Simulation summary

Calculations on loss of one F atom from adsorbed CH3F to the surface, forming CH3* and F*, on Al-terminated Ni2Al3(10-11) with rev-vdW-DF2 (remark: this method missed its lab check; a structure isn't fully relaxed) yield a forward activation barrier from the adsorbed reactant of 0.31 eV and an E_a,app (from the gas-phase reactant) of -0.05 eV.

With optB88-vdW//rev-vdW-DF2, we obtain for splitting of Hf(HI)NI* into HfNI* + HI* on the mixed hafnium/nitrogen-terminated HfN(100) surface (remark: the same calculation in rev-vdW-DF2 missed its lab check; a lower path, on which other bonds change too, may exist; freeing the products takes more than this barrier; the saddle is mainly another motion than the bond's breaking; a reactant or product has no intact minimum) a forward activation barrier from the adsorbed reactant of 0.29 eV.